At the rev-vdW-DF2 level, an ordered monolayer of the phosphonic acid C6H6F9O3P (R-PO(OH)2 → RPO3H* + H*, R = 1H,1H,2H,2H-perfluorohexyl, H* on a surface anion) on bare GaN(10-10) (2.43 molecules per nm², 2 per cell) (remark: this kind of calculation missed its lab check; protons moved, so the layer isn't quite the equation's product) shows a z_max(molecules) − z_max(uncoated surface), excluding H atoms of 8.0 angstrom.
At the rev-vdW-DF2 level, an ordered monolayer of the silanetriol C4H12O3Si (O-H* + R-Si(OH)3 → O-Si(OH)2R* + H2O, R = butyl) on OH-saturated 4H-SiC(0001), each outermost Si carrying one OH (4.88 molecules/nm², 2 per cell) (remark: this kind of calculation missed its lab check; on the hexagonally stacked one of this polytype's two terraces; the silanes aren't cross-linked) shows a z_max(molecules) − z_max(uncoated surface), excluding H atoms of 6.8 angstrom.
At the rev-vdW-DF2 level, an ordered monolayer of the amine C10H6F17N (R-NH2 → RNH2*, R = 1H,1H,2H,2H-perfluorodecyl) on (111) face of bare iridium (2.62 molecules/nm², 1 per cell) (remark: this kind of calculation missed its lab check) shows a z_max(molecules) − z_max(uncoated surface), excluding H atoms of 11.1 angstrom.
According to rev-vdW-DF2, an ordered monolayer of the carboxylic acid C11H5F17O2 (R-COOH → RCOO* + ½ H2, R = 1H,1H,2H,2H-perfluorodecyl) on bare CoSi2(111), ending in a Si-Co-Si trilayer (2.73 molecules/nm², 1 per cell) (remark: this kind of calculation missed its lab check) has a z_max(molecules) − z_max(uncoated surface), excluding H atoms of 13.1 angstrom.
According to rev-vdW-DF2, an ordered monolayer of the sulfonic acid C18H38O3S (R-SO3H → RSO3* + H*, R = octadecyl, H* on a surface anion) on bare wurtzite ZnO(10-10) (3.98 molecules/nm², 2 per cell) (remark: this kind of calculation missed its lab check) has a z_max(molecules) − z_max(uncoated surface), excluding H atoms of 19.5 angstrom.
According to rev-vdW-DF2, an ordered monolayer of the carboxylic acid C12H25NO2 (R-COOH → RCOO* + H*, R = 11-aminoundecyl, H* on a surface anion) on bare AlN(10-10) (3.24 molecules per nm², 1 per cell) (remark: this kind of calculation missed its lab check) has a z_max(molecules) − z_max(uncoated surface), excluding H atoms of 11.1 angstrom.
According to rev-vdW-DF2, an ordered monolayer of the carboxylic acid C13H10O2 (R-COOH → RCOO* + H*, R = biphenyl-4-yl, H* on a surface anion) on bare monoclinic HfO2(001) (3.79 molecules per nm², 2 per cell) (remark: this kind of calculation missed its lab check; includes a rearrangement of the surface) has a z_max(molecules) − z_max(uncoated surface), excluding H atoms of 9.0 angstrom.
At the rev-vdW-DF2 level, an ordered monolayer of the alcohol C12H26O (R-OH → RO* + H*, R = dodecyl, H* on a surface anion) on clean (110) facet of RuO2 (5.1 molecules/nm², 2 per cell) (remark: this kind of calculation missed its lab check; r2SCAN+rVV10's magnetism here may be an artefact; protons moved, so the layer isn't quite the equation's product; without spin, though the layer may be magnetic) shows a z_max(molecules) − z_max(uncoated surface), excluding H atoms of 15.4 angstrom.
At the rev-vdW-DF2 level, an ordered monolayer of the alcohol C8H18O (R-OH → RO* + ½ H2, R = octyl) on (111) face of bare rhodium (4.6 molecules/nm², 2 per cell) (remark: this kind of calculation missed its lab check) shows a z_max(molecules) − z_max(uncoated surface), excluding H atoms of 9.8 angstrom.
According to rev-vdW-DF2, an ordered monolayer of the thiol C4H10S (R-SH → RS* + H*, R = butyl, H* on a surface anion) on pristine (0001) surface of hexagonal La2O3 (2.99 molecules/nm², 2 per cell) (remark: this kind of calculation missed its lab check; includes a rearrangement of the surface) has a z_max(molecules) − z_max(uncoated surface), excluding H atoms of 4.4 angstrom.
At the rev-vdW-DF2 level, an ordered monolayer of the phosphonic acid C10H6F17O3P (R-PO(OH)2 → RPO3* + H2, R = 1H,1H,2H,2H-perfluorodecyl) on (0001) face of bare cobalt (3.81 molecules/nm², 2 per cell) (remark: this kind of calculation missed its lab check) shows a z_max(molecules) − z_max(uncoated surface), excluding H atoms of 15.3 angstrom.
According to rev-vdW-DF2, an ordered monolayer of the thiol C12H26S (R-SH → RS* + ½ H2, R = dodecyl) on uncovered β-Mo2N (001) surface (5.54 molecules/nm², 1 per cell) (remark: this kind of calculation missed its lab check; r2SCAN+rVV10's magnetism here may be an artefact) has a z_max(molecules) − z_max(uncoated surface), excluding H atoms of 16.0 angstrom.